DFT results

(101)-oriented Cs₂AgF₆ surface (I4/mmm) | DFT-r2SCAN | ionization energy: 6.8 eV
(110)-oriented zinc-blende GaAs surface (F4̄3m) | r2SCAN+rVV10 | ionization energy: 5.2 eV; vs lab value: ionisation energy 5.56 eV (single crystal, (110) face, cleaved surface, photoelectric yield)
Ca[B(OH)4]2·2H2O (P2/c), (100) surface | r2SCAN+rVV10 | ionization energy: 8.0 eV
Li2CaSiO4 (I-42m), (001) surface | r2SCAN+rVV10 | ionization energy: 5.1 eV